Within DFT-PBEsol, a (0001) thin film of K (about 8 Å thick, with Cs for the outermost K) is found to have a density of states within about 0.2 eV of the Fermi energy of 1.234 states/eV per atom.

the FePtNi(11-20) surface (P3m1, No. 156) (5.3 Å film) was studied in DFT-PBEsol, where its density of states within about 0.2 eV of the Fermi energy equals 1.111 states/eV per atom, its spin polarization ratio near the Fermi energy equals -61.49 % and its largest atomic spin magnetic moment equals 3.024 Bohr magnetons.

rock-salt HfN (Fm-3m, No. 225) was studied in DFT-r2SCAN, where its density of states within about 0.2 eV of the Fermi energy equals 0.300 states/eV per atom and its average band velocity magnitude at EF equals 11.07 10⁵ m/s.

the TaWGe2Si2(100) surface (C2/m, No. 12) (8.2 Å film) was studied in DFT-PBEsol, where its density of states within about 0.2 eV of the Fermi energy equals 0.690 states/eV per atom.

the Fe2CoCu(110) surface (Pmmm, No. 47) (8.3 Å film) was studied in DFT-PBEsol, where its density of states within about 0.2 eV of the Fermi energy equals 1.056 states/eV per atom, its spin polarization ratio near the Fermi energy equals -64.95 % and its largest atomic spin magnetic moment equals 2.795 Bohr magnetons.

Within LDA (VWN), a (100) thin film of LaGaAl (about 13 Å thick (on the ordered crystal's own axes)) is found to have a density of states within about 0.2 eV of the Fermi energy of 0.968 states/eV per atom.

Within DFT-PBE, OsRuB4 (Pmm2, No. 25) is found to have a density of states within about 0.2 eV of the Fermi energy of 0.213 states/eV per atom.

the IrPtGeSi(010) surface (P21/m, No. 11) (7.2 Å film) was studied in DFT-PBEsol, where its density of states within about 0.2 eV of the Fermi energy equals 0.462 states/eV per atom.

PtSeTe (P3m1, No. 156) was studied in DFT (LDA), where its density of states within about 0.2 eV of the Fermi energy equals 0.338 states/eV per atom and its average band velocity magnitude at EF equals 5.406 10⁵ m/s.

Experimentally, MnO (Fm-3m) has an ordered moment of 4.79 μB (for Mn). Within DFT-PBEsol, rock-salt MnO (remark: not the ground state) is found to have a density of states within about 0.2 eV of the Fermi energy of 0.457 states/eV per atom, an average band velocity magnitude at EF of 3.562 10⁵ m/s, a spin polarization ratio near the Fermi energy of 42.88 % and a largest atomic spin magnetic moment of 4.024 Bohr magnetons.

the Hf2Cd(001) surface (I4/mmm, No. 139) (6.9 Å film) was studied in r²SCAN+rVV10, where its density of states within about 0.2 eV of the Fermi energy equals 1.856 states/eV per atom.

Within DFT-PBEsol, the Ta2AsP(100) surface (Imm2, No. 44) (5.0 Å film) is found to have a density of states within about 0.2 eV of the Fermi energy of 0.706 states/eV per atom.

Within DFT-PBEsol, the B2 HfCo(110) surface (Pm-3m, No. 221) (8.8 Å film) (remark: not the ground state; doubtful) is found to have a density of states within about 0.2 eV of the Fermi energy of 0.700 states/eV per atom and a largest atomic spin magnetic moment of 0.000 Bohr magnetons.

Within PW91, the RhCu2(001) surface (I4/mmm, No. 139) (21.8 Å film) is found to have a density of states within about 0.2 eV of the Fermi energy of 1.124 states/eV per atom.

the ZnAl(11-20) surface (R-3m, No. 166) (4.3 Å film) was studied in DFT-PBE (remark: doubtful: the k-mesh, or the interpolation on it, may be too coarse), where its density of states within about 0.2 eV of the Fermi energy equals 0.425 states/eV per atom.

In3NAsSb (P3m1) was studied in DFT-PBE, where its density of states within about 0.2 eV of the Fermi energy equals 0.192 states/eV per atom.

Within DFT-PBE, the TaSiAs(100) surface (P4/nmm, No. 129) (8.7 Å film) is found to have a density of states within about 0.2 eV of the Fermi energy of 0.462 states/eV per atom.

Within DFT (LDA), the WMo2CrN4(11-20) surface (P-3m1, No. 164) (4.2 Å film) (remark: doubtful) is found to have a density of states within about 0.2 eV of the Fermi energy of 0.694 states/eV per atom.

Within revPBE, the (100) surface of PdAg3 (I4/mmm) (6.2 Å film) is found to have a density of states within about 0.2 eV of the Fermi energy of 0.299 states/eV per atom.

Within DFT-r2SCAN, the Sn4Ge3(001) surface (C2/m, No. 12) (12.3 Å film) (remark: doubtful) is found to have a density of states within about 0.2 eV of the Fermi energy of 0.413 states/eV per atom.

Within DFT-PBE, NiCuAl2 (P4/mmm, No. 123) is found to have a density of states within about 0.2 eV of the Fermi energy of 0.228 states/eV per atom and an average band velocity magnitude at EF of 9.206 10⁵ m/s.

Within DFT-PBEsol, the NbMoAs4(100) surface (C2/m, No. 12) (16.8 Å film) is found to have a density of states within about 0.2 eV of the Fermi energy of 0.476 states/eV per atom.

Within DFT-PBE, RuFeCoSi (F-43m) is found to have a density of states within about 0.2 eV of the Fermi energy of 0.527 states/eV per atom, an average band velocity magnitude at EF of 3.068 10⁵ m/s, a spin polarization ratio near the Fermi energy of -39.86 % and a largest atomic spin magnetic moment of 2.736 Bohr magnetons.

the TaNbC(11-20) surface (P3m1, No. 156) (4.7 Å film) was studied in rev-vdW-DF2, where its density of states within about 0.2 eV of the Fermi energy equals 0.877 states/eV per atom.